First-principles data

| crystal | symmetry | system | functional | remark | result |
|---|---|---|---|---|---|
| CdZn3SeS3 | Cm | carriers: holes | HSE06 with spin-orbit coupling where it matters, at 300 K | - | m*_DOS,h (HSE06) 0.83 m_e |
| GaSe2 | P-1, triclinic | (010) slab | RPBE | - | RPBE-calculated hydrogen adsorption energy ΔE_H* 0.32 eV |
| Pd3Au3Zn2Al4 | P-3m1, trigonal | (01-14) slab, slab: large | BEEF-vdW, on RPBE's structures | - | BEEF-vdW hydrogen adsorption energy E_ads 0.36 eV; E_ads of CO (BEEF-vdW) -0.48 eV; BEEF-vdW adsorption energy of H relative to that of CO 0.83 eV |
| SmCoGe2 | Immm | - | DFT (r2SCAN) | 4f moments left out | magnetic moment 0.0 μB per atom |